With PW91, we obtain for AlGaIn2Se6 [#187] (remark: doubtful: it includes the strain energy of another functional's geometry) a heat of formation of -0.48 eV/atom.
With DFT-LDA, we obtain for In2BAlN4 [#6] (remark: doubtful: it includes the strain energy of another functional's geometry) a heat of formation of -0.65 eV/atom.
With SevenNet-0 (machine-learned potential), we obtain for NiCoSi [#156] a heat of formation of -0.49 eV/atom.
Calculations on TiZrCa2O6 [#25] with GGA-PBE yield a heat of formation of -3.16 eV/atom.
With GGA-PBE, we obtain for AuGaSe2 [R3m] a heat of formation of -0.26 eV/atom.
Calculations on ordered Cd0.5Hg0.5Te [#8] (Cm order with 39% unlike pairs) with MACE-MPA-0 (machine-learned potential) yield a heat of formation of -0.34 eV/atom.
With revPBE, we obtain for Au5Sr [#191] (remark: doubtful: it includes the strain energy of another functional's geometry) a heat of formation of -0.45 eV/atom.
Calculations on CuMo [#123] with PET-OMAD-S (machine-learned potential) yield a heat of formation of 0.22 eV/atom.